DFT results

hybrid DFT (HSE06) run on wurtzite aluminium nitride, zirconium–vacancy complex (Zr_{Al}–V_{N}), charge +1, spin 1/2, about Cs symmetry, nucleus: Al with 4 N at 1.88 to 1.96 Å, 4.75 Å from the atom with the most spin (remark: the isotropic part lacks core polarization) finished: isotropic ²⁷Al hyperfine coupling a = 7.29 MHz, axial ²⁷Al hyperfine coupling b (A∥ = a + 2b) = 0.95 MHz